r2SCAN+SOC predicts that Zn substituting for Cu in ZrCuGaGe (space group P4/nmm) (1 in 8) has an average DOS within approximately ±0.4 eV of the Fermi level of 0.461 states/eV per atom.

DFT (r2SCAN) predicts that a neutral vacancy on the Sn sublattice (V_Sn) (4-fold site) in La2Ir4Sn3Ge (space group P-4m2) (30-atom supercell) has an average DOS within approximately ±0.4 eV of the Fermi level of 0.498 states/eV per atom.

hybrid DFT (HSE06) predicts that Ge-site Ga (Ga_Ge) (next to 4 Ni, 4 Pd and 1 Ti) in TiPdNi2Ge2 (space group P4mm) (substitution level 1/8) has an average DOS within approximately ±0.4 eV of the Fermi level of 0.381 states/eV per atom, a spin polarization P close to the Fermi level of -0.34 %, a total spin magnetic moment of the cell of 7.628 Bohr magnetons and a highest spin magnetic moment among all atomic sites of 0.916 Bohr magnetons.

HSE03 predicts that As substituting for P (site 1 of 2) in Y5HfP6 (space group C2/m) (1 in 18) has an average DOS within approximately ±0.4 eV of the Fermi level of 0.157 states/eV per atom.

DFT (PBEsol) predicts that Na substituting for Ru in RuO2 (space group P42/mnm) (1 in 8) has an average DOS within approximately ±0.4 eV of the Fermi level of 0.562 states/eV per atom.

hybrid DFT (HSE06) gives a neutral vacancy on the C sublattice (V_C) (next to 6 Zr) in ScZrSnC (space group P-3m1) (32-atom supercell) an average DOS within approximately ±0.4 eV of the Fermi level of 0.378 states/eV per atom.

BEEF-vdW gives a neutral Au vacancy in AuCuSi (space group F-43m) (24-atom cell) (remark: doubtful: the cell's symmetry or starting geometry may have kept it from a lower structure) an average DOS within approximately ±0.4 eV of the Fermi level of 0.384 states/eV per atom.

DFT (r2SCAN) predicts that C substituting for S (4-fold site) in Nb3S4 (space group P63/m) (6.25% C) has an average DOS within approximately ±0.4 eV of the Fermi level of 0.326 states/eV per atom.

LAK gives Ni6TiSiGe3 (space group P-6m2) an average DOS within approximately ±0.4 eV of the Fermi level of 0.556 states/eV per atom.

DFT (PBEsol) gives SrFe2NAs (space group Cmcm) an average DOS within approximately ±0.4 eV of the Fermi level of 0.740 states/eV per atom.

DFT (r2SCAN) gives Co substituting for V in D022 VAl3 (space group I4/mmm) (1 in 9) an average DOS within approximately ±0.4 eV of the Fermi level of 0.277 states/eV per atom.

DFT (r2SCAN) predicts that a neutral vacancy on the Al sublattice (V_Al) in Ti2Ru2NiAl (space group P3m1) (36-atom supercell) has an average DOS within approximately ±0.4 eV of the Fermi level of 0.621 states/eV per atom.